RhCo₂NiAl₄ (space group R3̄m, rhombohedral) was studied in vdW-DF2, where its density of states N(E) averaged over approximately E_F ± 0.4 eV equals 0.490 states/eV per atom, its spin polarization around the Fermi energy equals 6.09 % and its maximum spin magnetic moment on a single atom equals 0.478 μB.

Within GGA-PBEsol, a Fe_Ni center in Pd₃Ni (space group C2/m, monoclinic) (substitution level 1/8) is found to have a density of states N(E) averaged over approximately E_F ± 0.4 eV of 1.464 states/eV per atom, a spin polarization around the Fermi energy of -38.32 %, a M_tot per cell of 15.85 μB and a maximum spin magnetic moment on a single atom of 3.280 μB.

A neutral V_Ga center in Mg₃PdGa₂Al₃ (space group P31m, trigonal) (27-atom supercell) was studied in PBEsol+SOC, where its density of states N(E) averaged over approximately E_F ± 0.4 eV equals 0.373 states/eV per atom.

A neutral V_Mo center (next to 8 Mo) in TiTa₂Mo₅ (space group I4/mmm, tetragonal) (32-atom supercell) was studied in HSE, where its density of states N(E) averaged over approximately E_F ± 0.4 eV equals 0.715 states/eV per atom.

A Cd_Ti center (site 2 of 2) in TiAl₃ (space group I4/mmm, tetragonal) (doped with 25% cadmium) was studied in OFR2, where its density of states N(E) averaged over approximately E_F ± 0.4 eV equals 0.465 states/eV per atom.

Within HSE03, a Ta_Zr center (site 2 of 3) in Zr₂S₃ (space group P3̄1c, trigonal) (substitution level 1/16) is found to have a density of states N(E) averaged over approximately E_F ± 0.4 eV of 0.369 states/eV per atom.

Within r²SCAN, Fe₃Pt₂Ni₃ (space group P4mm, tetragonal) is found to have a density of states N(E) averaged over approximately E_F ± 0.4 eV of 0.698 states/eV per atom, a spin polarization around the Fermi energy of -60.82 % and a maximum spin magnetic moment on a single atom of 3.261 μB.

Within r²SCAN, a neutral V_In center in AuAg₅In₂ (space group Pbam, orthorhombic) (32-atom supercell) is found to have a density of states N(E) averaged over approximately E_F ± 0.4 eV of 0.279 states/eV per atom.

Nb₆IrSn (space group Pm3̄, cubic) was studied in LDA, where its density of states N(E) averaged over approximately E_F ± 0.4 eV equals 1.061 states/eV per atom.

Within GGA-PBEsol, an In_Ge center in ordered AgGe₀.₅Si₀.₅Te₂ (space group Fmm2, orthorhombic) (substitution level 1/4) is found to have a density of states N(E) averaged over approximately E_F ± 0.4 eV of 0.169 states/eV per atom.

A neutral V_Te center (5-fold site) in Ca₆LaTe₈ (space group I4/mmm, tetragonal) (30-atom supercell) was studied in HSE, where its density of states N(E) averaged over approximately E_F ± 0.4 eV equals 0.000 states/eV per atom.

Within WC, a neutral Au vacancy in PdAuBi6 (space group R-3) (32-atom cell) is found to have a density of states N(E) averaged over approximately E_F ± 0.4 eV of 0.512 states/eV per atom.